Calculated properties

HfSnN<sub>2</sub> (R3m) by DFT-r2SCAN => density 8.38 g/cm³, energy above competing phases 316 meV/atom, cohesive energy 5.58 eV/atom
ZrTi3C4 (Pm-3m) by DFT-r2SCAN => density 5.36 g/cm³, energy above competing phases 84 meV/atom, cohesive energy 7.18 eV/atom, states at Fermi level 0.12 per eV per atom
La<sub>2</sub>TaON<sub>3</sub> (I4mm) by DFT-r2SCAN => density 8.21 g/cm³, cohesive energy 6.83 eV/atom
2H-tungsten sulfide selenide (P6<sub>3</sub>mc) by optB86b-vdW => density 8.48 g/cm³, energy above competing phases 6 meV/atom
thallium(I) orthovanadate (P6<sub>3</sub>) by DFT-r2SCAN => density 7.02 g/cm³
ordered Sn<sub>0.5</sub>Si<sub>0.5</sub>O<sub>2</sub> (Cmmm) by DFT-r2SCAN => density 5.92 g/cm³, energy above competing phases 212 meV/atom, cohesive energy 5.45 eV/atom
LiPbP (P6<sub>3</sub>mc) by DFT-r2SCAN => density 5.81 g/cm³, energy above competing phases 82 meV/atom, cohesive energy 2.94 eV/atom
Cu<sub>2</sub>ZrBr<sub>6</sub> (R-3) by r2SCAN+rVV10 => density 4.81 g/cm³, energy above competing phases 33 meV/atom, cohesive energy 3.56 eV/atom
K2Na2BeP2 (R-3m) by r2SCAN+rVV10 => density 1.68 g/cm³, energy above competing phases 33 meV/atom, cohesive energy 2.64 eV/atom
FeSbTe (P2<sub>1</sub>/c), non-spin-polarized by DFT-r2SCAN => density 8.29 g/cm³, cohesive energy 3.13 eV/atom; vs experimental value: FeSbTe (arsenopyrite type, P21/c): density = 7.97 g/cm³ (298 K, X-ray density)
Nb2Se3S3 (Pm) by rev-vdW-DF2 => density 5.44 g/cm³, states at Fermi level 0.313 per eV per atom
K<sub>3</sub>Bi<sub>2</sub>(AsO<sub>4</sub>)<sub>3</sub> (C2/c) by DFT-r2SCAN => density 5.12 g/cm³, energy above competing phases -25 meV/atom, cohesive energy 4.16 eV/atom
ScIn<sub>2</sub>Sn<sub>2</sub> (Cmmm) by DFT-PBE => density 6.70 g/cm³, energy above competing phases 71 meV/atom, cohesive energy 3.23 eV/atom, states at Fermi level 0.56 per eV per atom
ThAsPo<sub>3</sub> (P4/nmm) by r2SCAN+rVV10 => density 9.54 g/cm³, energy above competing phases 68 meV/atom, cohesive energy 4.01 eV/atom, states at Fermi level 0.31 per eV per atom
RbTl<sub>2</sub>BrCl<sub>2</sub> (P4/mmm) by r2SCAN+rVV10 => density 6.13 g/cm³, energy above competing phases 4 meV/atom, cohesive energy 3.09 eV/atom
Li4Ti11B6O12 (C2/m) by DFT-r2SCAN => density 4.60 g/cm³, energy above competing phases 26 meV/atom, cohesive energy 6.26 eV/atom, states at Fermi level 0.21 per eV per atom